a free-standing (111) film of 5 cation layers cut from non-polar orthorhombic (Pbcn) HfO2, indexed on a 4.9 × 5.7 × 5.2 Å cell, with 2 H2O taken up on each face per 48 Å² cell by LDA on r²SCAN+rVV10 geometries (remark: not checked against measurements; sensitive to the arrangement of H) → absolute vacuum-level difference between the two surfaces 0.00 eV
m-Hf$_{0.5}$Zr$_{0.5}$O$_2$ (100) slab in vacuum (P21/c, 6 cation layers), Hf and Zr in alternate planes, with 1 NH3 taken up on each face per 27 Å² cell by LDA on r²SCAN+rVV10 geometries (remark: not checked against measurements; sensitive to the arrangement of H) → absolute vacuum-level difference between the two surfaces 0.00 eV